Computed values

We ran r2SCAN on Ra2LuO3Cl (P4/nmm) and found that its electron effective mass is 0.67 m0.